Simulation summary

formula & case & functional & remark & result \\
\hline
bare Ru(0001) & reaction HfCp(NMe2)3 → Hf(C5H5)(NMe2)2* + NMe2* (HfCp(NMe2)3 = (cyclopentadienyl)tris(dimethylamido)hafnium) at a full inhibitor layer of butanal (bound by butanal → C4H7O* + ½ H2; 3.8 per nm²), less one molecule per cell,, 1.57 nm² cell & rev-vdW-DF2//r²SCAN+rVV10 & not checked against measurements; from a constrained structure, not a true saddle; the inhibitors move aside, over an unknown barrier; the top may be a constrained point on the way into the layer & saddle-point energy relative to the isolated reactants 0.54 eV; E$_{TS}$(inhibited) − E$_{TS}$(uninhibited), each at its best site 2.31 eV \\
amorphous SiO2 with 4.1 Si-CH3 per nm² & O atom (in C2H4O; bonded to C, and to Si of the surface) of reacted MeCHO (turned into C3H7O (with CH3 from the slab, on Si)), coverage 0.69 per nm² & PBEsol ΔSCF on r²SCAN+rVV10 geometries & its lab check passed, but had no case like this; one small patch, and a learned potential made the glass; other products may be lower & O 1s binding energy (referenced to the vacuum level of the adsorbate-free surface, calibrated to one measured line) 536.87 eV; O 1s binding energy shift relative to the substrate peak -0.43 eV \\
an adlayer of acac on Si-terminated CoSi2(111) & 1.12 nm² cell, acac: acetylacetonate & rev-vdW-DF2 & the surface itself rearranges & surface work function at 3.6 adsorbates/nm² 2.45 eV; adsorbate Bader charge, averaged over the adlayer, at 3.6 adsorbates/nm² -1.22 e \\
Ag–Pb pair (neutral atoms, isolated) & lowest-energy electronic solution found & scalar-relativistic r²SCAN & - & HOMO level at 0.9 Å separation -6.42 eV; HOMO level at 1 Å separation -6.77 eV; HOMO level at 1.1 Å separation -5.84 eV; HOMO level at 1.2 Å separation -4.75 eV; HOMO level at 1.3 Å separation -4.94 eV; HOMO level at 1.4 Å separation -5.20 eV \\
borophosphosilicate glass with three B and two P to 14 Si (modelled as Si28B6P4O75) & reaction P=O + NH3 → P(NH2)-OH of one molecule with one P=O bond, at one 1.45 Å bond picked as typical, with the attacked P bonded to O at 1.45, O at 1.56, O at 1.56 and O at 1.58 Å, and the double bond's O to 1 P & r²SCAN on r²SCAN+rVV10 geometries & barely checked against measurements; the glass is a bond-switching model; other bonds change too; probably about 0.2 eV too low, to judge by coupled cluster on molecules; includes the molecule's move from another atom, where it may react more easily & ΔE‡ relative to the molecule's lowest minimum beside the bond 1.44 eV \\
c-In$_{2}$O$_{3}$ & S$_{\mathrm{O}}$, μ$_{tot}$(q = +6) = 0 μB, μ$_{tot}$(q = +5) = 1 μB & DD-r²SCAN & it has rearranged away from the named sites; the same atoms are lower as another defect; a lower electronic state was found; one charge is never the lowest (negative U); an unsure charge correction; one vibration describes it poorly; the host also self-traps holes; from an extrapolated curve; such barriers missed their lab check, and real ones can be far lower & Marcus-theory energy barrier to hole capture, initial charge +5 0.10 eV \\
aqueous Ga(OH)$_{2}$(H$_{2}$O)-SbH$_{2}$ + H$_{3}$PO$_{4}$ reaction (Ga–Sb cleavage, GaSb cluster model) & 3 extra explicit H2O, [etchant] = 1 M, incoming ligand coordinates to the metal first & LC-ωPBE-D3(BJ)/SMD//B3LYP-D4 & this method missed its lab check; includes the metal's uptake of water; the metal may hold too few waters & relative free energy of the product complex (PC) at 25 °C, with the sum of the isolated reactants set to zero -23.6 kJ/mol \\
gaseous Si(NH2)(NMe2)2 & name: amidobis(dimethylamido)silicon & ωB97X-D3(BJ) & - & q$_{Hirshfeld}$(Si) 0.30 e; sum of Hirshfeld atomic charges in the amido ligand -0.10 e; Hirshfeld fragment charge of each dimethylamide ligand -0.11 e; unpaired spin population on silicon from Hirshfeld analysis 0.64; amido ligand spin population (Hirshfeld) 0.11; spin population on each dimethylamido group from Hirshfeld partitioning 0.13 \\